DFT results

HSE06 hybrid DFT gives calcium gallium oxide (CaGa4O7) (Pmn21) an electronic permittivity of 2.94, a refractive index of 1.71, a birefringence of 0.013, a reflectance below the gap of 0.069 and an electronic polarisability of 15.9 Å³ per formula unit. HSE06 hybrid DFT predicts that mercury fluoride (HgF2) (Fm-3m) has an electronic permittivity of 3.03, a refractive index of 1.74, a birefringence of 0.000, a reflectance below the gap of 0.073 and an electronic polarisability of 4.11 Å³ per formula unit. HSE06 hybrid DFT predicts that Y6Al2SiS14 (P3) has an electronic permittivity of 6.07, a refractive index of 2.46, a birefringence of 0.023, a reflectance below the gap of 0.178 and an electronic polarisability of 72.4 Å³ per formula unit. HSE06 hybrid DFT predicts that ZnS (P3m1) has an electronic permittivity of 5.13, a refractive index of 2.27, a birefringence of 0.007, a reflectance below the gap of 0.150 and an electronic polarisability of 5.41 Å³ per formula unit. Experimentally, ZnS (phase not stated) has a refractive index of 2.37 (mean index). Experimentally, ZnS (wurtzite, P63mc) has a size of the birefringence of 0.004 (single crystal, at 1400 nm). Experimentally, ZnS (zincblende, F-43m) has an electronic permittivity of 5. r2SCAN and r2SCAN+rVV10 predicts that Ge(SO4)2 (C2/c) has an electronic permittivity of 2.50, an ionic permittivity of 1.89, a refractive index of 1.58, a birefringence of 0.155, a reflectance below the gap of 0.051 and an electronic polarisability of 11.2 Å³ per formula unit. HSE06 hybrid DFT gives barium aluminum oxide (Ba2Al6O11) (Pnnm) an electronic permittivity of 2.94, a refractive index of 1.71, a birefringence of 0.019, a reflectance below the gap of 0.069 and an electronic polarisability of 22.3 Å³ per formula unit. r2SCAN meta-GGA predicts that LaAlWO6 (P312) has an electronic permittivity of 4.14, an ionic permittivity of 22.7, a refractive index of 2.04, a birefringence of 0.039, a reflectance below the gap of 0.116 and an electronic polarisability of 14.1 Å³ per formula unit. r2SCAN meta-GGA predicts that Cs3AlGe2O7 (C2/c) has an electronic permittivity of 2.71, an ionic permittivity of 4.64, a refractive index of 1.65, a birefringence of 0.024, a reflectance below the gap of 0.060 and an electronic polarisability of 22.3 Å³ per formula unit. HSE06 hybrid DFT predicts that β-cristobalite SiO2 (Fd-3m) has an electronic permittivity of 1.98, a refractive index of 1.41, a birefringence of 0.000, a reflectance below the gap of 0.029 and an electronic polarisability of 2.98 Å³ per formula unit. Experimentally, it has a refractive index of 1.466 (high-temperature cristobalite (cubic), at 589 nm, high-temperature form). Experimentally, SiO2 (phase not stated) has an electronic permittivity of 2.3 (from n squared). Experimentally, SiO2 (quartz, P3121) has a size of the birefringence of 0.009 (approximate value). r2SCAN meta-GGA predicts that Ba2ZnTeO6 (R-3m) (remark: has imaginary modes) has an electronic permittivity of 3.95, a refractive index of 1.99, a birefringence of 0.012, a reflectance below the gap of 0.109, an electronic polarisability of 16.7 Å³ per formula unit and a highest polar longitudinal frequency of 752 cm-1. HSE06 hybrid DFT predicts that calcium indium molybdenum fluoride (CaInMoF6) (P-31c) has an electronic permittivity of 2.45, a refractive index of 1.57, a birefringence of 0.020, a reflectance below the gap of 0.049 and an electronic polarisability of 13.0 Å³ per formula unit. PBEsol+U predicts that kagome-staircase Ni3V2O8 has an electronic permittivity of 5.17, an ionic permittivity of 4.85, a refractive index of 2.27, a birefringence of 0.028, a reflectance below the gap of 0.151 and an electronic polarisability of 19.3 Å³ per formula unit.